| Compound | Space group | Case | Method | Remark | Result | lab value |
|---|---|---|---|---|---|---|
| cubic ordered In₀.₂₅Al₀.₇₅Sb | P4̄3m | - | BEEF-vdW | - | V/N 32.0 Å3/atom | - |
| RbMgAuTe2 | Cmme | - | DFT-PBEsol | - | V/N 32.9 Å3/atom | - |
| cubic ZrTaHf₂ | Fm3̄m | - | DFT-PBEsol | - | V/N 20.3 Å3/atom | - |
| trigonal GeSi₂ | P3̄m1 | under 1 GPa | ωB97X | - | computed E_g 5.28 eV | - |
| Y6NbS12 | R-3 | - | optB86b-vdW | - | density of states within about 0.4 eV of the Fermi energy 0.508 states/eV per atom | - |
| rhombohedral InGa₄Al₂As₇ | R3m | - | DFT-r2SCAN | without LO-TO splitting | maximum zone-center phonon frequency (no LO-TO splitting) 384 1/cm | - |
| cubic ZrGa₇ | Fm3̄m | - | DFT-PBEsol | - | V/N 17.3 Å3/atom | - |
| tetragonal Ga₅N₂As₃ | I4̄m2 | - | r2SCAN-L | - | V/N 17.6 Å3/atom | - |
| inverse spinel Mg2TiO4 | Imma | - | HSE06+BSE | - | binding energy E_b of the lowest-energy direct exciton 1.021 eV; energy of the first bright exciton 3.438 eV; n(589 nm) with excitonic effects 2.119 | Mg2TiO4 (cubic, Fd-3m): refractive index 1.959 (at 589 nm) |
| rhombohedral Ga₃Al₄Sb₇ | R3m | - | r2SCAN+D3(BJ) | - | formation energy per atom -0.22 eV per atom | - |
| monoclinic AgAuS₂ | C2/m | uniaxial strain ∥ [100]: +2%, transverse dimensions constant | DFT (LDA) | - | lowest optical phonon frequency at Γ (imaginary shown as negative) 51.97 1/cm | - |
| trigonal Ga₂Al₄P₃As₃ | P3m1 | - | DFT-r2SCAN | - | formation energy per atom -0.60 eV per atom | - |